{"compound": "HoScB₄", "space_group": "Pbam", "method": "phonons alone in r2SCAN, at 300 K", "mean free path of electrons at 300 K in r2SCAN [nm]": 4.7}
{"compound": "Mg₃Sb", "space_group": "Pm-3m", "method": "phonons alone in r2SCAN, at 300 K", "mean free path of electrons at 300 K in r2SCAN [nm]": 14.9}
{"compound": "L21 YbAu₂In", "method": "phonons alone in r2SCAN, at 300 K", "mean free path of electrons at 300 K in r2SCAN [nm]": 6.3}
{"compound": "Y₂AlSi₂", "space_group": "Immm", "method": "phonons alone in r2SCAN, at 300 K", "mean free path of electrons at 300 K in r2SCAN [nm]": 7.7}
{"compound": "BaAl₄", "space_group": "I4/mmm", "method": "phonons alone in r2SCAN, at 300 K", "mean free path of electrons at 300 K in r2SCAN [nm]": 11.5}
{"compound": "MgRh₂Al", "space_group": "Fm-3m", "method": "phonons alone in r2SCAN, at 300 K", "mean free path of electrons at 300 K in r2SCAN [nm]": 40.9}
{"compound": "Ti3B2C2", "space_group": "R-3m", "method": "phonons alone in r2SCAN, at 300 K", "mean free path of electrons at 300 K in r2SCAN [nm]": 26.9}
{"compound": "LiRuAl₂", "space_group": "Fm-3m", "method": "phonons alone in r2SCAN, at 300 K", "mean free path of electrons at 300 K in r2SCAN [nm]": 7.8}
{"compound": "LuTe", "space_group": "P6₃/mmc", "method": "phonons alone in r2SCAN, at 300 K", "mean free path of electrons at 300 K in r2SCAN [nm]": 4.1}
{"compound": "ScTiAlB₂", "space_group": "Amm2", "method": "phonons alone in r2SCAN, at 300 K", "mean free path of electrons at 300 K in r2SCAN [nm]": 7.3}
{"compound": "BaRuHgGe", "space_group": "P4/nmm", "method": "phonons alone in r2SCAN, at 300 K", "mean free path of electrons at 300 K in r2SCAN [nm]": 4.9}
{"compound": "LuGaAl₂", "space_group": "P4/mmm", "method": "phonons alone in r2SCAN, at 300 K", "mean free path of electrons at 300 K in r2SCAN [nm]": 14.0}